First-principles data

Calculations on a neutral Ag vacancy (site 2 of 2) in Ag2TlBiCl6 in R3 (30-atom cell) with mBEEF yield a largest single-site spin moment (m_max) of 0.126 μ_B. With BLYP, we obtain for clinopyroxene FeCaGe2O6(001) surface (10.4 Å film) a largest single-site spin moment (m_max) of 3.627 μ_B. Calculations on Sc2In10CN11 in P1 with r2SCAN+rVV10 yield a largest single-site spin moment (m_max) of 0.590 μ_B. Calculations on a hafnium substitutional on tin (HfSn) in rock-salt tin selenide (3.7% Hf) with HSE06 yield a largest single-site spin moment (m_max) of 0.000 μ_B.